Calculated properties

[r2SCAN] monoclinic Mg3Nb2O8 (space group C2/m, monoclinic): mean Bader atomic volume of magnesium = 4.6 Å³, mean Bader atomic volume of niobium = 11.1 Å³, mean Bader atomic volume of oxygen = 14.6 Å³
[r2SCAN] tetragonal CaCoSi3 (space group I4mm, tetragonal): mean Bader atomic volume of calcium = 12.3 Å³, mean Bader atomic volume of cobalt = 15.8 Å³, mean Bader atomic volume of silicon = 16.8 Å³
[r2SCAN] AgRuTeO6 (space group P-31c): mean Bader atomic volume of silver = 17.5 Å³, mean Bader atomic volume of ruthenium = 10.2 Å³, mean Bader atomic volume of tellurium = 9.0 Å³, mean Bader atomic volume of oxygen = 13.3 Å³
[r2SCAN] monoclinic CaThSi2O7 (space group C2, monoclinic): mean Bader atomic volume of calcium = 12.4 Å³, mean Bader atomic volume of thorium = 18.8 Å³, mean Bader atomic volume of silicon = 2.8 Å³, mean Bader atomic volume of oxygen = 16.5 Å³